Simulation summary

## amorphous indium gallium zinc oxide with an atomic ratio of In:Ga:Zn = 1:3:2, In atom (bonded to 5 O; 2.68 Å from the defect) at an O vacancy (charge +2; the missing O was bonded to 1 In, 1 Ga and 2 Zn; nearest metals Ga at 2.0 Å, Zn at 2.1 Å, Zn at 2.5 Å, In at 2.7 Å and Ga at 3.5 Å)
LAK on r2SCAN geometries results
remark: such values missed their lab check, which had only other elements; a learned potential made the glass; includes a lasting rearrangement of the glass
quadrupole coupling constant C_Q of ¹¹⁵In: -340 MHz

## HfO₂/SiO₂ gate stack on Si₀.₇₅Ge₀.₂₅(001) biaxially strained to Si, Si atom (bonded to 1 H at 1.47 Å, 2 Si at 2.34 to 2.35 Å and 1 Ge at 2.39 Å; bonded to the added H; 4.6 Å into the Si0.75Ge0.25 from the Si0.75Ge0.25/SiO2 interface at the channel's upper face) at a Si vacancy with added 3 H (charge -1; 3.2 Å into the Si0.75Ge0.25 from the Si0.75Ge0.25/SiO2 interface at the channel's upper face) in a stack
HSE06 ΔSCF results
remark: atoms' shifts narrowly missed their lab check; one small model of the interface; the alloy is an ordered stand-in; the frozen core made Si's shifts 12% too large in test molecules
Si 2p CLS vs. the same atom with the defect absent: -0.48 eV

## freestanding (111)-oriented cubic fluorite CeO₂ (Fm-3m) film 5 cation layers thick, double-sided NH₃ adsorption, 3 per side per 51 Å² cell
r2SCAN+rVV10 results
remark: not checked against measurements; some molecules are loosely bound and turn easily; sensitive to the arrangement of H; the k-mesh can miss a band edge
ionisation energy (mean of both faces): 5.14 eV
electron affinity E_vac − E_C (avg. of both sides): 3.02 eV
calculated energy band gap (counting any surface states): 2.12 eV

## cleavage of the In–Sb bond by HCl in water for the InCl₂(H₂O)-SbH₂ cluster model of InSb, 3 additional explicit water molecules, 1 M pre-associated etchant, alternative to the lowest pathway found, incoming group binds to the metal first
ωB97M-V/C-PCM//B3LYP-D4 results
remark: this method missed its lab check; the metal has fewer neighbors than in many solids, so may react far more easily than its film; the metal may hold too few waters; ωB97M-V's barriers on metals are below measured ones
Gibbs free energy barrier at 25 °C (largest rise from the reactants or any preceding minimum): 89.1 kJ mol⁻¹

## 3C-carborundum (space group No. 216), diffusion of the P_Si-V_Si complex, path: the lowest for long-range travel, charge 0
r2SCAN results
remark: a rival form or path lies close; not checked against measurements
migration barrier at a hydrostatic volumetric strain of -1.5%: 4.673 eV
migration barrier at a hydrostatic volumetric strain of +1.5%: 4.279 eV
E_m at -2% biaxial (001) in-plane strain, most favourable orientation: 4.637 eV
E_m at +2% biaxial (001) in-plane strain, most favourable orientation: 3.988 eV
minimum hopping barrier among orientations at ε = -1% under uniaxial stress σ ∥ [110]: 4.631 eV
minimum hopping barrier among orientations at ε = +1% under uniaxial stress σ ∥ [110]: 4.448 eV

## cubic elemental ruthenium (space group No. 225), compressed along the [110] axis, cell otherwise free to relax
r2SCAN results
elastic strain energy per atom under a compressive strain of 0.8%: 1.5 meV per atom
elastic strain energy per atom under a compressive strain of 2%: 9.3 meV per atom
elastic strain energy per atom under a compressive strain of 4%: 38.9 meV per atom
elastic strain energy per atom under a compressive strain of 6%: 93.4 meV per atom

## amorphous indium gallium zinc oxide with an atomic ratio of In:Ga:Zn = 1:1:2, O atom (bonded to 1 In, 1 Ga and 2 Zn; to 1 In and 3 Zn without the defect; 2.39 Å from the defect) at an O vacancy (charge 0; the missing O was bonded to 2 In and 1 Ga; nearest metals Ga at 1.5 Å, In at 1.7 Å, In at 2.2 Å, Ga at 3.3 Å and Ga at 3.5 Å)
LAK on r2SCAN geometries results
remark: such values missed their lab check; a learned potential made the glass
¹⁷O quadrupole coupling constant (C_Q): -3.65 MHz

## CH₃NH₂ adsorbed on Al/Cu-terminated η2-CuAl (001) (b < c < a axis convention)
detailed balance with unit sticking on optB88-vdW//rev-vdW-DF2 results
remark: the same calculation in rev-vdW-DF2 missed its lab check on binding energies
log10 k_des (s⁻¹) at 200 °C: 2.7
log10 k_des (s⁻¹) at 300 °C: 5.1
log10 k_des (s⁻¹) at 400 °C: 6.7

## the gas-phase dissociative ionization e⁻ + Zr(SiMe3)(OMe)3 → Zr(OMe)3 + SiMe3⁺ + 2 e⁻
B2GP-PLYP-D3(BJ)//ωB97X-D3(BJ) results
remark: not checked against measurements
thermochemical reaction threshold ΔE(0 K): 8.77 eV

## amorphous Na2Si2O5, reaction Na-O + H2 → Na-H + H-O of one molecule with one Na-O bond, at one 2.41 Å bond picked for a low transition state, with the attacked Na bonded to 4 O, and the leaving O to 1 Si and 4 Na at angles of 76°, 89°, 112° and 137° to the bond
rev-vdW-DF2 on r2SCAN+rVV10 geometries results
remark: the same calculation in r2SCAN+rVV10 missed its lab check on reaction energies; a learned potential made the glass; other bonds change too; the search is unsure in glasses with a metal
Δ_rE relative to the infinitely separated molecule and glass, negative if exoergic: 1.40 eV

## bond scission in IrH(PF₃)₄* to give IrH(PF₃)₃* and PF₃* on Ir(111) with a pre-existing CO adlayer of density 5.6 nm⁻², A = 1.61 nm²
RPBE//rev-vdW-DF2 results
remark: an adsorbed state may be short-lived; no saddle was found on the path; the reactant is unbound in this method, so this means little
peak energy of the proposed reaction pathway with respect to the adsorbed reactant: 2.81 eV

## InGaZnO4 (space group P2/m), Sn on Ga's site next to Zn on Ga's site, Ga and Zn ordered in rows, charge +1, spin 1/2, about C1 symmetry, nucleus: O with 1 Zn at 1.97 Å and 3 In at 2.17 to 2.19 Å, 2.87 Å from the atom with the most spin
HSE06 results
¹⁷O HFC principal value A_ii (lowest in magnitude): 2.49 MHz
intermediate-magnitude principal value of the ¹⁷O hyperfine tensor: 2.61 MHz
¹⁷O A-tensor eigenvalue of largest magnitude: -20.4 MHz
core-polarization contribution to the ¹⁷O isotropic hyperfine coupling constant: 6.44 MHz

## reaction Ti(CH3CH(CH3)O)* → Ti* + CH3CH(CH3)O* on Si/Ti-terminated C54-TiSi2(131) (axes a < b < c)
rev-vdW-DF2 results
remark: this method puts whole depositions too far uphill
Δ_rE for separately adsorbed species: 0.60 eV

## tetragonal niobium trialuminide (space group No. 139), Ge solute, rich limits from the elemental reference phases or the onset of spontaneous vacancy formation, neglecting secondary compound phases
r2SCAN results
remark: this method missed its lab check
equilibrium E_a for Al-vacancy-assisted diffusion from the ground-state site, Nb-rich: 2.63 eV
Q (V_Al mechanism, equilibrium, Al-rich, from the most stable site): 3.27 eV

## β-phase ZrF₄(100), ligand transfer F* + CH3COOH → CH3COO* + HF, which hands CH3COO to a top Zr atom (originally bonded to 6 F), cell area 1.54 nm²
rev-vdW-DF2//r2SCAN+rVV10 results
remark: r2SCAN+rVV10 missed its lab check on barriers; a lower path may exist
reaction barrier with respect to the adsorbed reactant: 1.22 eV
TS energy relative to separated reactants: -0.26 eV
transition-state energy relative to the adsorbed products: 0.24 eV

## Co(CH₃CH(CH₃)NC(CH₂)NCH(CH₃)CH₃)* dissociating to Co* + CH₃CH(CH₃)NC(CH₂)NCH(CH₃)CH₃* on CoSi₂(110) terminated by both Co and Si
rev-vdW-DF2 results
remark: this method missed its lab check; the saddle has no imaginary mode on a rigid slab; the barrier may be too low, as DFT didn't follow the whole path
transition-state energy relative to the adsorbed reactant: 0.87 eV